Calculations on an unsupported 8-cation-layer Hf0.5Zr0.5O2 (-101) slab cleaved from the monoclinic P21/c phase (clean slab, Hf planes alternating with Zr planes, in-plane lattice optimized, areas referred to the as-cut slab) with one-shot HSE06 on r²SCAN+rVV10 orbitals and geometries (remark: not checked against measurements; the k-mesh can miss a band edge) yield an electron affinity (from the bulk band edge, mean of both faces) of 2.13 eV.